{"formula": "Ag4Sb4Se7S", "sg": "R3m", "xc": "PET-OMat-S (machine-learned potential)", "volume [Å³ per atom]": 24}
{"formula": "FePbGeTaO₆", "sg": "F-43m", "xc": "BLYP", "remark": "doubtful", "volume [Å³ per atom]": 13}